Computed values

Task: estimate the DFT-HSE06 result for the (10-10) face of AlBaSiH (space group P3m1) (terminated by Ba over Si, from the bulk band edges).
Answer: ionization potential 2.18 eV

Q: What does r2SCAN with HSE06 band edges give for an Ag self-interstitial (Ag_i) in ZnAgPS4 (space group Pna21)?
A: The charge-state transition level (−/3−) referenced to the VBM is 3.31 eV and the charge-state transition level (−/3−) under the CBM is 0.09 eV.

Task: estimate the r2SCAN with HSE06 band edges result for the H interstitial (H_i) in WY2O6 (space group P212121).
Answer: charge-state transition level (+/0) referenced to the VBM 4.10 eV, charge-state transition level (+/0) under the CBM 0.89 eV, charge-state transition level (0/−) referenced to the VBM 4.40 eV and charge-state transition level (0/−) under the CBM 0.58 eV

Task: estimate the DFT-r2SCAN result for the (100) face of inverse Heusler GaNiFe2 (terminated by a half-occupied layer of FeGa over FeNi).
Answer: work function Φ 4.20 eV

Task: estimate the DFT-r2SCAN result for the (021) face of Zr2HfN (space group Cmc21) (terminated by Hf over Hf and N).
Answer: work function Φ 3.54 eV

Task: estimate the DFT-r2SCAN result for FeVP (space group Pnma).
Answer: magnetic moment per atom 0.00 μ_B/atom

Task: estimate the DFT-HSE06 result for a S–O defect pair (S_O–O_i) in monoclinic HfO2 (space group P21/c) (remark: S_O–O_i(0) has rearranged away from the named sites).
Answer: metastable charge-state transition level (+/0) referenced to the VBM 2.33 eV, metastable charge-state transition level (+/0) under the CBM 3.36 eV, metastable charge-state transition level (0/−) referenced to the VBM 3.73 eV and metastable charge-state transition level (0/−) under the CBM 1.96 eV

Task: estimate the r2SCAN+rVV10 result for HgMg2Te3 (space group Cc).
Answer: volume 33.8 Å³ per atom

Task: estimate the r2SCAN with HSE06 band edges result for Tm on Ca's site in CaGaO(BO3) (space group Ccc2) (in the growth that favours it most).
Answer: formation energy in the +1 charge state with the Fermi level at the valence band maximum -3.16 eV and formation energy in the -1 charge state with the Fermi level at the valence band maximum 7.55 eV

Task: estimate the DFT-r2SCAN result for a dilute Sr solute in NiPdSi2 (space group P21/m) (remark: it replaces Si; with a chemical potential of -0.09 eV for the replaced atom).
Answer: solution energy referenced to the solute's elemental chemical potential 1.79 eV

Task: estimate the r2SCAN with HSE06 band edges result for a N substitutional on S (NS) in ScCuS2 (space group P3m1) (site 1a at 0 0 0.62, in the growth that favours it most).
Answer: formation energy in the 0 charge state with the Fermi level at the valence band maximum 2.26 eV and formation energy in the -1 charge state with the Fermi level at the valence band maximum 2.29 eV

Task: estimate the r2SCAN+U+rVV10 result for the (10-14) face of molysite (FeCl3) (space group R-3) (terminated by FeCl2 over Cl, from the bulk band edges).
Answer: electron affinity (EA) 6.29 eV